First-principles data

Crystal	Case	Functional	Result
intermediate in the aqueous oxidation of the Si-Si bond of Si(SiH3)2F-SiH3 (a cluster model of silicon) by H2SO5	3 further explicit waters, etchant at 1 mol/L, its parts already together, multistep oxidation; at this point: adduct	ωB97M-V/SMD//B3LYP-D4	Wiberg bond index (WBI) for the Si-Si bond to the departing group 0.91; intrinsic atomic orbital partial charge on the central silicon atom 0.62 e; IAO atomic charge on the departing Si atom 0.36 e; Si-O WBO (newly formed bond) 0.43
intermediate in the aqueous oxidation of the Si-Si bond of SiF3-Si(GeH3)3 (a cluster model of SiGe) by H2O2	3 further explicit waters, etchant at 1 mol/L, multistep oxidation; at this point: adduct	ωB97M-V/SMD//B3LYP-D4	Wiberg bond index (WBI) for the Si-Si bond to the departing group 0.84; intrinsic atomic orbital partial charge on the central silicon atom 1.68 e; IAO atomic charge on the departing Si atom -0.14 e; Si-O WBO (newly formed bond) 0.52
the first intermediate in the aqueous cleavage of the Si-Si bond of Si(OH)3-Si(SiH3)(GeH3)2 (a cluster model of SiGe) by HF	3 further explicit waters, etchant at 1 mol/L, associative path; at this point: adduct	ωB97M-V/SMD//B3LYP-D4	Wiberg bond index (WBI) for the Si-Si bond to the departing group 0.84; intrinsic atomic orbital partial charge on the central silicon atom 1.60 e; IAO atomic charge on the departing Si atom -0.18 e; Si-F WBO (newly formed bond) 0.46
first transition state in the aqueous cleavage of the Si-Si bond of SiH2-Si on an edge of a ten-atom cage cut from silicon and capped with H, as on a (100) face (a cluster model of silicon) by HF2⁻ with NH4⁺	3 further explicit waters, etchant at 1 mol/L, its parts already together, associative path; at this point: Si-F forms and 2 H transfers	ωB97M-V/SMD//B3LYP-D4	Wiberg bond index (WBI) for the Si-Si bond to the departing group 0.85; intrinsic atomic orbital partial charge on the central silicon atom 0.44 e; IAO atomic charge on the departing Si atom -0.06 e; WBI(Si–F, forming) 0.19
third transition state in the aqueous oxidation of the Si-Si bond of SiF3-SiH2F (a cluster model of silicon) by H2O2	3 further explicit waters, etchant at 1 mol/L, multistep oxidation; at this point: 2 Si-O bonds form, Si-Si breaks, O-O breaks and H transfer	ωB97M-V/SMD//B3LYP-D4	Wiberg bond index (WBI) for the Si-Si bond to the departing group 0.60; intrinsic atomic orbital partial charge on the central silicon atom 1.53 e; IAO atomic charge on the departing Si atom 1.08 e; WBI(Si–O, forming) 0.23
earliest first-order saddle point in the aqueous HF cleavage of the Si-Si linkage of SiF3-SiH(SiH3)2, a cluster representing silicon	3 further explicit waters, etchant at 1 mol/L, associative path; at this point: Si-F forms and H transfer	ωB97M-V/SMD//B3LYP-D4	Wiberg bond index (WBI) for the Si-Si bond to the departing group 0.93; intrinsic atomic orbital partial charge on the central silicon atom 1.69 e; IAO atomic charge on the departing Si atom -0.06 e; WBI(Si–F, forming) 0.09
second transition state in the aqueous cleavage of the Si-Si bond of SiH2(OH)-SiH3 (a cluster model of silicon) by HF2⁻ with NH4⁺	3 further explicit waters, etchant at 1 mol/L, its parts already together, associative path; at this point: Si-F forms	ωB97M-V/SMD//B3LYP-D4	Wiberg bond index (WBI) for the Si-Si bond to the departing group 0.88; intrinsic atomic orbital partial charge on the central silicon atom 1.00 e; IAO atomic charge on the departing Si atom 0.25 e; WBI(Si–F, forming) 0.20
first intermediate in the aqueous cleavage of the Si-Si bond of Si(NH2)3-SiH3 (a cluster model of silicon-rich nitride) by HF2⁻	3 further explicit waters, etchant at 1 mol/L, associative path; at this point: adduct	ωB97M-V/SMD//B3LYP-D4	Wiberg bond index (WBI) for the Si-Si bond to the departing group 0.88; intrinsic atomic orbital partial charge on the central silicon atom 1.44 e; IAO atomic charge on the departing Si atom 0.27 e; Si-F WBO (newly formed bond) 0.46
second transition state in the aqueous oxidation of the Si-Si bond of SiHF2-SiH3 (a cluster model of silicon) by H2O2 with HF	3 further explicit waters, etchant at 1 mol/L, its parts already together, multistep oxidation; at this point: 2 Si-O bonds form, Si-Si breaks and O-O breaks	ωB97M-V/SMD//B3LYP-D4	Wiberg bond index (WBI) for the Si-Si bond to the departing group 0.74; intrinsic atomic orbital partial charge on the central silicon atom 1.40 e; IAO atomic charge on the departing Si atom 0.33 e; WBI(Si–O, forming) 0.04
first intermediate in the aqueous oxidation of the Si-Si bond of SiF3-SiH2SiH3 (a cluster model of silicon) by H2O2	3 further explicit waters, etchant at 1 mol/L, multistep oxidation; at this point: adduct	ωB97M-V/SMD//B3LYP-D4	Wiberg bond index (WBI) for the Si-Si bond to the departing group 0.91; intrinsic atomic orbital partial charge on the central silicon atom 1.64 e; IAO atomic charge on the departing Si atom 0.13 e; Si-O WBO (newly formed bond) 0.31
second transition state in the aqueous cleavage of the Si-Si bond of SiF3-SiH2BH3⁻ (a cluster model of boron-doped silicon) by water	3 further explicit waters, in pure water, associative path; at this point: Si-Si breaks and H transfer	ωB97M-V/SMD//B3LYP-D4	Wiberg bond index (WBI) for the Si-Si bond to the departing group 0.52; intrinsic atomic orbital partial charge on the central silicon atom 1.72 e; IAO atomic charge on the departing Si atom 0.38 e
TS2 of H2O2-mediated oxidation of the Si-Si bond in the Si(SiH3)(OH)2-SiH3 cluster (silicon model) in aqueous solution	2 further explicit waters, etchant at 1 mol/L, multistep oxidation; at this point: H transfer	ωB97M-V/SMD//B3LYP-D4	Wiberg bond index (WBI) for the Si-Si bond to the departing group 0.88; intrinsic atomic orbital partial charge on the central silicon atom 1.10 e; IAO atomic charge on the departing Si atom 0.31 e
first transition state in the aqueous cleavage of the Si-Si bond of SiF3-SiH2PH2 (a cluster model of phosphorus-doped silicon) by HF	3 further explicit waters, etchant at 1 mol/L, associative path; at this point: Si-F forms, Si-O forms and H transfer	ωB97M-V/SMD//B3LYP-D4	Wiberg bond index (WBI) for the Si-Si bond to the departing group 0.87; intrinsic atomic orbital partial charge on the central silicon atom 1.63 e; IAO atomic charge on the departing Si atom 0.30 e
intermediate 1 in the cleavage of the Si-Si bond of SiH(SiH3)2-SiH3, a cluster model of silicon, by OH⁻ in water	1 further explicit water, etchant at 1 mol/L, associative path; at this point: adduct	ωB97M-V/SMD//B3LYP-D4	Wiberg bond index (WBI) for the Si-Si bond to the departing group 0.97; intrinsic atomic orbital partial charge on the central silicon atom 0.50 e; IAO atomic charge on the departing Si atom 0.32 e; Si-O WBO (newly formed bond) 0.49
second transition structure for ClO⁻ oxidation of the Si-Si bond in water, SiH(OH)2-SiH3 cluster model of silicon	3 further explicit waters, etchant at 1 mol/L, multistep oxidation; at this point: Si-O forms, Si-Si breaks and O-Cl breaks	ωB97M-V/SMD//B3LYP-D4	Wiberg bond index (WBI) for the Si-Si bond to the departing group 0.71; intrinsic atomic orbital partial charge on the central silicon atom 1.32 e; IAO atomic charge on the departing Si atom 0.30 e
the intermediate in the aqueous cleavage of the Si-Si bond of SiH3-SiH3 (a cluster model of silicon) by HF	6 further explicit waters, etchant at 1 mol/L, associative path; at this point: adduct	ωB97M-V/SMD//B3LYP-D4	Wiberg bond index (WBI) for the Si-Si bond to the departing group 0.98; intrinsic atomic orbital partial charge on the central silicon atom 0.58 e; IAO atomic charge on the departing Si atom 0.33 e; Si-F WBO (newly formed bond) 0.28
TS2 of H2O2-mediated oxidation of the Si-Si bond in the SiH(SiH3)2-SiH3 cluster (silicon model) in aqueous solution	6 further explicit waters, etchant at 1 mol/L, multistep oxidation; at this point: Si-O forms, Si-Si breaks, O-O breaks and H transfer	ωB97M-V/SMD//B3LYP-D4	Wiberg bond index (WBI) for the Si-Si bond to the departing group 0.69; intrinsic atomic orbital partial charge on the central silicon atom -0.03 e; IAO atomic charge on the departing Si atom 0.67 e; WBI(Si–O, forming) 0.17